Computed values

According to GGA-PBE, Cs2GeI6Pb (#83) has a mean electron effective mass of 0.18 electron masses. According to LAK, a freestanding sheet of S4Se2W3 (#8) (1 layer) has a mean electron effective mass of 0.35 electron masses. According to GGA-PBEsol, Cl substituting for Se (next to 3 Li) in LiNa2CuSe2 (P-6m2) (12.5% Cl) has a lattice constant a of 4.164 Å, a lattice constant c of 8.152 Å, a mean distance from the doped site to its 3 nearest neighbours of 2.388 Å and a change in volume per atom of 3.865 %. At the optB88-vdW level, a sheet of Ge4H (with Br for the outermost H) shows a work function of 5.3 eV. At the DFT-LDA level, the (11-20) surface of MgZnO2 (R-3m) (9.1 Å film) shows an electron affinity of 3.9 eV. At the GGA-PBE level, the (010) surface of ordered Mg0.25Cd0.25Zn0.5O (#8) (6.8 Å film) shows an ionization potential of 5.8 eV. At the PBE+D3(BJ) level, the (10-10) surface of wurtzite zinc sulfide (#186) (6.6 Å film) shows an electron affinity of 3.5 eV. Experimentally, ZnS (phase not stated) has an electron affinity of 3.8 eV. According to HSE03, antimony telluride (Sb2Te3) (#62) has a computed smallest direct gap of 0.618 eV.